First-principles data

[rev-vdW-DF2] (110) face of bare tungsten, ordered monolayer of the thiol C6HF5S (R-SH → RS* + ½ H2, R = pentafluorophenyl), 4.04 molecules per nm², 2 per cell (remark: this kind of calculation missed its lab check): SAM thickness (uncoated surface's top atom to molecules' top atom, H atoms excluded) = 7.7 Å
[rev-vdW-DF2] (111) face of bare iridium, ordered monolayer of the thiol C7H8S (R-SH → RS* + ½ H2, R = benzyl), 4.49 molecules per nm², 2 per cell (remark: this kind of calculation missed its lab check): SAM thickness (uncoated surface's top atom to molecules' top atom, H atoms excluded) = 7.1 Å